r2SCAN+rVV10 predicts that FeSc₂TaS₆ (P3m1) has a formation energy of -1.52 eV per atom.
DFT (r2SCAN) gives Ca4MgPdSi2 (I4/mcm) a formation energy of -0.55 eV per atom.
DFT (r2SCAN) predicts that Hf2GeN4 (Imma) has a formation energy of -1.25 eV per atom.
DFT (r2SCAN) predicts that ZrTi2Nb (F-43m) has a formation energy of 0.10 eV per atom.